Simulation summary

Calculations on ZrSSe (space group P2₁/m, No. 11) (under biaxial strain of +1.5% in the (100) plane) with r²SCAN+D3(BJ) yield a volume per atom of 24.9 Å³ per atom.

With DFT-r2SCAN, we obtain for Ag2CuAsTe4 (space group I-4) (-1% biaxial strain in the (110) plane) a volume per atom of 29.4 Å³ per atom.